compound  space group  system  theory  remark  result  measured
InGa4P2Sb3  I-4m2  on the lattice of InGa4P2As3  HSE06  doubtful: a control may not isolate what it is meant to, or may not be quite as described  computed smallest direct gap 0.965 eV  -
ScInSe₂  P6₃/mmc, #194  under biaxial strain of -1% in the (0001) plane  optB88-vdW  -  computed smallest direct gap 0.980 eV  -
ordered GaP₀.₅Sb₀.₅  R3m, #160  -  HISS+SOC  -  computed smallest direct gap 0.368 eV  -
ordered CdS₀.₂₅Se₀.₇₅  R3m, #160  under biaxial strain of +2% in the (0001) plane  HSE06  -  computed smallest direct gap 1.471 eV; energy relative to the unstrained cell 6.237 meV/atom; mean in-plane stress, positive in tension 1.753 GPa  -
CaBiAsO₆  P312, #149  under biaxial strain of -1% in the (112̄0) plane  RS-DDH  -  computed smallest direct gap 4.199 eV  -
SrSe₃  Pc, #7  -  PBEsol  -  computed smallest direct gap 0.396 eV  -
LaCuS₂  P3m1, #156  shear strain of +2.25% between the [0001] and [11̄00] directions  PBEsol  -  computed smallest direct gap 1.831 eV  -
GeN  Pnnm  -  RS-DDH  -  computed smallest direct gap 2.201 eV  -
alpha-silver gallium oxide  R3̄m, #166  shear strain of +4.5% between the [11̄00] and [112̄0] directions  HSE06  -  computed smallest direct gap 3.420 eV  unstrained AgGaO2 (β, cristobalite structure, Pna21): band gap = 2.18 eV
indium vanadate (InVO₄)  I4₁/a, #88  keeping the ScVO₄ lattice  HSE06  -  computed smallest direct gap 3.416 eV  -
BaAg₂SiS₃Se  P1, #1  -  AM05  -  computed smallest direct gap 1.007 eV  -
MgGa₂SiN₄  I4̄2m, #121  -  MVS  -  computed smallest direct gap 3.885 eV  -